At the r²SCAN+rVV10 level, a slab model of the monoclinic Hf$_{0.5}$Zr$_{0.5}$O$_2$ (001) surface (P21/c, free-standing, 6 cation layers) (Hf and Zr in alternate planes, 2×1 cell, bare, doped with 2 Dy for Hf and 1 O vacancy per 53 Å² cell, dopants in the outermost cation layer at the face with the lower vacuum level before doping) (remark: not checked against measurements) shows an average effective coordination number of Dy of 4.65, a ⟨d$_{bond}$⟩ of Dy of 2.208 Å, an average net Bader charge per Dy atom of 2.08 e, a minimum Dy–Dy separation of 4.11 Å, a separation of the closest Dy–V_O pair of 2.26 Å and a bond-vector change averaged over bonds far from the dopants of 0.03 Å.